Simulation summary

Calculations on ordered Sn<sub>0.25</sub>Si<sub>0.75</sub>O<sub>2</sub> (space group #71) (under uniaxial strain of -0.75% in the [100] direction) with PBEsol yield a harmonic average of the effective mass of holes over crystal directions of 1.329 m₀, a strain energy per atom of 0.843 meV/atom and a tension-positive uniaxial stress of -3.836 GPa.

Calculations on LiTaS<sub>3</sub> (space group #62) (biaxially strained by +1% in the (010) plane) with r2SCAN yield a harmonic average of the effective mass of holes over crystal directions of 1.036 m₀.